{"formula": "PbSiGe2", "sg": "R3m", "case": "neutral interstitial hydrogen, 28-atom simulation cell", "xc": "DFT (r2SCAN)", "D(E) averaged from about 0.4 eV below to about 0.4 eV above E_F [states/eV per atom]": 0.195}